Calculated properties

Q: What does transition-state theory on rev-vdW-DF2//r2SCAN+rVV10 (no better than guessing on published processes) give for the initial uptake of (cyclopentadienyl)trimethoxohafnium with no inhibitor on dimerized Si(100) (2×1) with one Si-H bond on every dimer atom vs. a-SiO$_2$ with [OH] = 4.1 nm⁻² (precursor partial pressure 10 Pa) (remark: this method missed its lab check on sticking probabilities; first steps on ideal surfaces, not a film's selectivity; one patch of a glass that a learned potential made; the limits are for a further step that takes 1 s or no time; the slab has a lower form; this approach missed its lab check on selectivity)?
A: The lower limit on log10 of the uptake rate on H-terminated Si normalized to that on SiO$_2$ at 150 °C is -16.6, the lower limit on log10 of the uptake rate on H-terminated Si normalized to that on SiO$_2$ at 250 °C is -14.6, the lower limit on log10 of the uptake rate on H-terminated Si normalized to that on SiO$_2$ at 350 °C is -12.2, the upper bound on log10 of the ratio of the uptake rate on H-terminated Si to that on SiO$_2$ at 150 °C is -10.8, the upper bound on log10 of the ratio of the uptake rate on H-terminated Si to that on SiO$_2$ at 250 °C is -10.0 and the upper bound on log10 of the ratio of the uptake rate on H-terminated Si to that on SiO$_2$ at 350 °C is -8.3.

Q: What does r2SCAN give for an In atom (with a share of the trapped electrons; neighbours O at 2.21, 2.23, 2.29, 2.33 and 2.60 Å; nearest metal Ga at 2.60 Å; 1.83 Å from the defect) at an O vacancy holding one H (charge -1; as H on metal; the missing O was bonded to 2 In and 1 Ga; nearest metals Ga at 1.5 Å, In at 1.8 Å, In at 2.3 Å, Zn at 3.1 Å and Zn at 3.2 Å) in a-InGaZnO$_4$ obtained at a quenching rate of 3 K ps⁻¹ (remark: a learned potential made the glass; it may ionize in a larger cell; metals trap two of the electrons, and in HSE06 such forms are almost never as stable as charge +1)?
A: The change in s-orbital occupation in the atomic sphere relative to the same atom in the defect-free structure is 0.13.

Q: What does r2SCAN give for an O atom (bonded to 1 Ga and 3 Zn; 3.46 Å from the defect) at interstitial H (charge -1; as a hydroxyl; nearest metals In at 2.5 Å, In at 2.6 Å, Zn at 2.6 Å, Zn at 2.8 Å and In at 2.9 Å) in amorphous In-Ga-Zn oxide (In:Ga:Zn = 1:1:2) (remark: not checked against measurements; a learned potential made the glass; metals trap two of the electrons, and in HSE06 such forms are almost never as stable as charge +1; without the cell's charged background, about 0.2 eV higher per unit of positive charge; with the core hole its sign may differ)?
A: The initial-state O 1s core-level binding energy shift relative to the O average in the defect-free film is -0.70 eV and the ΔE$_B$(O 1s, initial state) with respect to the same site in the defect-free cell is -0.20 eV.

Task: estimate the r2SCAN on r2SCAN+rVV10 geometries result for an Al atom (in CH3Al; bonded to C, and to Ni and 2 Si of the surface) of reacted AlHMe2 (split into CH4Al (on Ni and Si) and CH3 (on Si)) on bare NiSi(010), in the setting Pnma, whose b is the shortest axis (coverage 0.89 per nm²) (remark: the thin slab distorts; the surface is metastable, as it has a lower form; other products may be lower).
Answer: ground-state partial charge on Al from Bader analysis 2.04 e, net Bader charge of the core-ionized aluminum atom, core-hole charge included 1.04 e and increase in the adsorbate's Bader electron population with the core hole (an overestimate of the charge transfer) 1.86

Task: estimate the PBEsol on HSE06 geometries result for a nearest-neighbor Pt$_{\mathrm{Si}}$–O$_{\mathrm{i}}$ pair in Si (charge +1, spin 1/2, about Cs symmetry, nucleus: Si with 4 Si at 2.35 to 2.36 Å, 5.84 Å from the atom with the most spin, mean of 2 alike) (remark: probably depends on the cell's size).
Answer: integrated spin magnetization in the atom's Voronoi volume 0.019 electrons

Task: estimate the r2SCAN result for La$_3$TiBi$_5$ (space group P6$_3$/mcm, No. 193) (crystal structure from r2SCAN) (remark: without dispersion, so weakly bound layers or chains may lie too far apart).
Answer: resistivity–mean free path product for transport along a, constant-λ approximation 63.4 ×10⁻¹⁶ Ω m², resistivity–mean free path product for transport along c, constant-λ approximation 19.6 ×10⁻¹⁶ Ω m² and resistivity times electron mean free path (same λ for all states, from the directional mean of the conductivity) 36.3 ×10⁻¹⁶ Ω m²

Q: What does RPBE + transition-state theory with r2SCAN vibrations give for the Ni vacancy on Si-terminated fluorite NiSi2(311) (most stable termination, unreconstructed) (remark: the same calculation in r2SCAN missed its lab check on pure metals' adatoms; its lowest form is Si vacancy plus Si on Ni's site; a lower path may exist; a lower form of the defect may exist; may depend on the cell's size; this ideal face wouldn't be stable in equilibrium)?
A: The base-10 logarithm of the defect diffusion coefficient (cm²/s) parallel to [0$\bar{1}$1] at 300 °C is -14.6.

Q: What does transition-state theory on HSE06-D3(BJ)//r2SCAN+rVV10 give for the reaction O-H* + Hf(OtBu)4 → O-Hf(OtBu)3* + tBuOH (Hf(OtBu)4 = tetrakis(tert-butoxo)hafnium) at a full inhibitor layer of aniline (bound by aniline + OH* → C6H6N* + H2O; 4.2 per nm²), less one molecule per cell, on amorphous HfO2 with 6.7 OH per nm² (1.19 nm² cell, gas at 10 Pa) (remark: not checked against measurements; a surface atom is drawn up, over an unknown barrier; an unconfirmed saddle; crowded by its periodic images; one patch of a glass that a learned potential made; with estimated vibrations)?
A: The Arrhenius activation energy of the surface reaction starting from the adsorbed state at 250 °C is 1.60 eV and the log k (base 10, k in s⁻¹) for the surface reaction from the adsorbed state at 250 °C is -4.6.

Q: What does r2SCAN give for oxygen interstitial defect in a-Ga-Zn-O, Ga/Zn = 1/5 (at a site where it relaxes in charge state 0 to a peroxide ion, with O–Zn bonds of 2.01, 2.05 and 2.08 Å on one O and 2.00 and 2.14 Å on the other) (remark: a learned potential made the glass; not checked against measurements, and a related check on crystals missed; the RPA puts such levels lower in energy; one site in one model; includes a lasting rearrangement of the glass)?
A: The (2-/0) transition level below the conduction band is 0.89 eV.

Task: estimate the PBEsol ΔSCF on r2SCAN+rVV10 geometries result for a Cl atom (bonded to Ta; accepting 2 H bonds from O; one of 5 alike) of intact adsorbed TaCl5 on hydroxylated alpha-phase Al$_2$O$_3$ (0001) with 15.3 × 10¹⁴ bridging OH groups per cm² (coverage = 0.73/nm2) (remark: its lab check passed, but had no case like this; a bond of the surface opens).
Answer: Cl 2p3/2 binding energy (referenced to the vacuum level of the adsorbate-free surface, calibrated to one measured line) 203.26 eV

Q: What does PBEsol (partly with r2SCAN force constants) + T-matrix and Boltzmann transport give for N$_{\mathrm{As}}$ in zincblende BAs (uncharged defects, concentration 1×10^20 cm^-3) (remark: the same calculation in r2SCAN missed its lab check)?
A: The κ$_{lat}$ at 300 K with the defects modeled as pure mass disorder is 225 W/(m K) and the κ$_{lat}$ at 300 K with the defect modeled as a pure force-constant perturbation is 282 W/(m K).

Q: What does HSE06 on r2SCAN geometries give for an O atom (bonded to 2 In and 1 Zn; 3.82 Å from the defect) at interstitial H (charge -1; as H on metal; nearest metals In at 1.9 Å, In at 1.9 Å, In at 2.9 Å, Zn at 3.3 Å and Ga at 3.4 Å) in amorphous In-Ga-Zn oxide (In:Ga:Zn = 2:1:1) (remark: such values missed their lab check; a learned potential made the glass; usually not the lowest form at this charge; the sign means little, as η is near 1)?
A: The ¹⁷O quadrupole coupling C_Q (eQV_zz/h) is -5.32 MHz.